crystal	symmetry	theory	Mo-site Vzz [×10²¹ V/m²]	EFG asymmetry (Mo)	absolute value of eQV_zz/h at the molybdenum nucleus [MHz]	highest ν_NQR(Mo) [MHz]
Mn2Mo	No. 194	r²SCAN	4.43	0.64	2.36	0.662